We ran optB86b-vdW on r²SCAN geometries on a scandium-for-silicon substitution in RuSi in Pm-3m (chemical-potential range limited by precipitation of the pure elements or by vacancies forming spontaneously, without other compounds as competing phases) (remark: not checked against measurements) and found that its dissolution energy of Sc from bulk Sc (Ru-rich) is -1.63 eV and its dissolution energy of Sc from bulk Sc (Si-rich) is -1.02 eV.
We ran r²SCAN+rVV10 on rescaled r²SCAN geometries on one B atom captured by the Al monovacancy in AlSc in Pm-3m (B adjacent to 8 Sc and 6 Al, including the cost of creating the vacancy, B2H6 as B source with H2 as by-product, elemental reservoir for the removed Al) (remark: not checked against measurements) and found that its solution energy E_sol excluding zero-point energy is 1.76 eV and its solution energy E_sol with r²SCAN ZPE is 1.36 eV.
When one P atom captured by the Co monovacancy in CoSi in P213 (P with 6 Co and 4 Si neighbors, one Si leaving its site to form the antisite Si_Co, incl. vacancy formation, μ_P from P2(g), μ_Co from pure Co) is calculated with PBEsol on rescaled r²SCAN geometries (remark: not checked against measurements), the solution energy E_sol excluding zero-point energy is 2.44 eV and the solution energy E_sol with r²SCAN ZPE is 2.48 eV.
When an extra Ga atom in silicon-rich hydrogenated amorphous silicon nitride (SiN:H) with 13% H (charge +1, Fermi level at mid-gap, mean over cells' lowest sites) is calculated with r²SCAN+rVV10 on r²SCAN geometries (remark: not checked against measurements; the glass is a bond-switching model), the E_sol vs. bulk Ga is 1.23 eV and the solution energy relative to an isolated Ga atom is -1.80 eV.
We ran optB86b-vdW on r²SCAN geometries on an iron-for-rhodium substitution in RhSi in Pnma (remark: not checked against measurements) and found that its defect formation energy of dissolved Fe, chemical potentials fixed by bulk Fe and bulk Rh is 1.17 eV.
We ran DFT-r2SCAN on a gold-for-molybdenum substitution in Mo3Si in Pm-3n (remark: not checked against measurements) and found that its defect formation energy of dissolved Au, chemical potentials fixed by bulk Au and bulk Mo is 2.93 eV.
When one N2 molecule in TiSi2O6 in non-crystalline form (deepest energy well in a single cell, centered 3.07 Å from the closest atom of the undisturbed matrix, with a closest contact of 2.94 Å between N and O) is calculated with r²SCAN+rVV10 (remark: not checked against measurements; a learned potential made the glass), the E_sol (vs. free gas, < 0 if bound) is -0.31 eV and the ZPE correction to E_sol is 0.03 eV.
When the osmium interstitial in NiSi2 in Fm-3m is calculated with optB86b-vdW on r²SCAN geometries (remark: not checked against measurements; it pushes an atom of Ni off its site), the E_sol(Os) vs. bulk Os is 0.74 eV.